Q: What does Boltzmann equation in PET-MAD, on a structure that the potential relaxed and DFT didn't give for tetragonal CuSi<sub>2</sub>BAs<sub>4</sub> [#82] (temperature: 300)?
A: The fractional contribution of the wave-like channel to κ<sub>ph</sub> at room temperature from the BTE using a machine-learning potential (MLP) is 0.34 %, the four-phonon scattering fraction for heat-carrying phonons at room temperature (BTE, MLIP) is 9.1 %, the phonon mean free path at which the normalized cumulative κ<sub>L</sub> reaches 0.5 (BTE with an MLFF, T = 300 K) is 253.7 nm, the lattice contribution to the a-axis thermal conductivity at room temperature (MLFF + BTE) is 27.86 W/m·K, the lattice contribution to the thermal conductivity along b at room temperature (Boltzmann transport, ML interatomic potential) is 27.86 W/m·K and the phonon thermal conductivity along the c axis at room temperature from the BTE with an ML potential is 22.58 W/m·K.

Task: estimate the r²SCAN+U result for hexagonal FeAlBP<sub>3</sub>O<sub>12</sub> [#174].
Answer: modulus of elasticity in shear 55 GPa and Young's modulus E 135 GPa

Q: What does r²SCAN+rVV10 give for monoclinic Sr<sub>2</sub>Mg<sub>2</sub>Sb<sub>3</sub> [#12]?
A: The calculated density is 4.49 g/cc, the E<sub>compound</sub> − E<sub>competing</sub> phases is 15 meV/atom and the atomisation energy per atom is 3.25 eV atom⁻¹.

Q: What does r2SCAN give for hexagonal Cu<sub>2</sub>Al<sub>3</sub> [#194]?
A: The net spin moment is 0.00 μ_B/atom.

Task: estimate the HSE06 result for hexagonal LuWB<sub>4</sub> [#191].
Answer: ΔE<sub>f</sub> -0.52 eV atom⁻¹

Q: What does r2SCAN give for Ni6Si2B [P-62m]?
A: The modulus of elasticity in shear is 87 GPa and the Young's modulus E is 233 GPa.

Q: What does Boltzmann equation in r²SCAN+rVV10 give for monoclinic Se<sub>2</sub>S [#14] (temperature: 300)?
A: The average κ<sub>L</sub> at room temperature (BTE, r2SCAN) is 1.24 W/m·K, the minimum principal component of κ<sub>ph</sub>(300 K) from the BTE at the r²SCAN level is 0.38 W/m·K, the ratio of κ<sub>L</sub> in the most conductive direction to that in the least conductive at room temperature (Boltzmann transport, r²SCAN) is 7.54, the average phonon linewidth-to-frequency ratio at room temperature from the Boltzmann transport equation with r2SCAN is 3.15 % and the relative coherence contribution to the lattice thermal conductivity at room temperature (BTE, r2SCAN) is 7.32 %.

Q: What does HSE06 give for CsFeF6 [R-3] (remark: the magnetic order is undecided)?
A: The largest atom-resolved magnetic moment is 2.51 μ_B, the net magnetization is 0.00 T and the magnetic energy difference ΔE = E<sub>other</sub> − E<sub>FM</sub> (lowest-energy other order) is 0.0 meV per magnetic atom.